[HSE06] interstitial oxygen near the interface of an Al2O3 layer on Ga-terminated GaAs(001), 6.2 Å into the amorphous Al2O3 from interface 1, the upper cation-terminated (001) face of GaAs against Al2O3, bonded to 1 Al + 1 O at charge 0, bonded to 3 Al at charge -2 (remark: one site in one model; one charge is only metastable; the defect moves or rebonds away from this site; not converged with the cell's size; its depth differs with its charge; this method missed its lab check): (0/-2) charge transition level above the VBM of GaAs = -0.34 eV, CTL (0/-2) depth below the GaAs CBM = 1.59 eV, (0/-2) charge transition level above the VBM of amorphous Al2O3 = 2.46 eV, energy from the 0/-2 transition level up to the amorphous Al2O3 CBM = 2.97 eV
[HSE06 on r2SCAN geometries] a-In–Ga–Zn–O with cation ratio In:Ga:Zn = 4:2:3, Ga atom (neighbours O at 1.88 and 1.90 Å; H at 1.62 Å; nearest metal Zn at 3.07 Å; 1.62 Å from the defect) with the most spin in its sphere at an O vacancy with one H 2.8 Å away (charge 0; as H on metal; the missing O was bonded to 2 In and 1 Ga; the metals nearest to the vacant site are Ga at 1.8 Å, Ga at 2.3 Å, In at 2.4 Å, Zn at 2.5 Å and In at 2.9 Å) (remark: a learned potential made the glass; it may ionize in a larger cell; this form is never the stable one in HSE06): integrated s spin density within the atom's PAW sphere = 0.130 electrons, p spin population ρp inside the atom's PAW sphere = 0.129 electrons, spin-up minus spin-down d occupation in the atom's PAW sphere = 0.003 electrons